Computed values

crystal, symmetry, theory, remark, result
HgIn₃K, I4mm, r2SCAN, -, Fermi-level density of states g(E_F) in the presence of SOC 0.42 per eV per atom
Ca₂CuPt₃, P6₃/mmc, r2SCAN, -, principal EFG component V_zz at the Ca site -0.64 ×10²¹ V/m²; calcium electric field gradient (EFG) asymmetry parameter 0.00; absolute value of eQV_zz/h at the calcium nucleus 0.633 MHz; position of the highest-frequency peak in the calcium NQR spectrum 0.136 MHz; principal EFG component V_zz at the Cu site -5.38 ×10²¹ V/m²; copper electric field gradient (EFG) asymmetry parameter 0.00
Sr8In2Sn, C2/m, r2SCAN, "metallic, and in good metals electrons carry most of the heat", bulk/shear modulus ratio 1.56; speed of sound (longitudinal) 3.11 km s⁻¹; transverse sound velocity 1.83 km s⁻¹; mean acoustic wave velocity 2.03 km s⁻¹; Debye temperature 175 K; minimal lattice thermal conductivity (k_min) 0.32 W/(m K)
LuAu3Al7, R-3c, r2SCAN, -, enthalpy of formation -0.5 eV/atom
Ce₂S₆Ta, P2₁/c, r2SCAN, -, Fermi-level density of states g(E_F) in the presence of SOC 0.73 per eV per atom
BaGe₃Ni₅, Cmcm, r2SCAN, -, V/N 16 Å³/atom
BrCaO₂Pu, P2₁/m, r2SCAN, -, V/N 21 Å³/atom
OsBr2F2, Cmmm, r²SCAN+rVV10, -, net magnetization 0.0 μ_B/atom